Computed values

According to rev-vdW-DF2, trigonal CrMnS4 in P-3m1 (2/2 SL) has a magnetic moment of 0.17 μ_B/atom.
At the DFT-PBEsol level, Sr2FeCuO4 in Amm2 (1 + 1 superlattice) shows a magnetic moment of 0.41 μ_B/atom.